We ran HSE06 on GeSe (P63mc) and found that its computed E_g is 1.05 eV. When GeSe (orthorhombic, Pnma) is measured, the band gap is 1.16 eV.

When BaPbTi2O6 (No. 8) is calculated with PBEsol (remark: doubtful: it relaxed to a cell whose proportions differ from the given one's by over 8%), the volume is 12.5 Å3/atom.

We ran HSE06 on HfZr2SiO8 (No. 12) and found that its computed lowest direct band-gap energy E_dir is 4.118 eV.

We ran HSE06 on InGaPSb (No. 25) (remark: doubtful: the step to a band edge, which was taken from another method's bands, may not hold here) and found that its computed E_g is 0.00 eV.

We ran PBE on In2SbAs (Pmm2) and found that its ΔE_f is -0.17 eV per atom.

We ran PBE on ScAlGa2N4 (No. 160) ((0001) biaxial strain, ε = +0.8%) (remark: without LO-TO splitting) and found that its maximum zone-center phonon frequency (no LO-TO splitting) is 678 cm^-1.

When In3PAsSb (P3m1) is calculated with PBEsol, the C44 is 21.73 GPa.

When ordered Ge0.5Si0.5O2 (No. 31) is calculated with PET-OMat-S+D3(BJ) (machine-learned potential), the volume is 8.7 Å3/atom.